First-principles data

r²SCAN run on cobalt replacing nickel at a Σ9 (221)/[1-10] symmetrical tilt grain boundary in NiAl with the CsCl structure, 1.35 solute atoms per nm² (remark: not checked against measurements; a lower structure may exist; the solute's site lies off the boundary plane) finished: segregation energy from the same sort of site in bulk NiAl (negative if bound) (most stable site) = 0.18 eV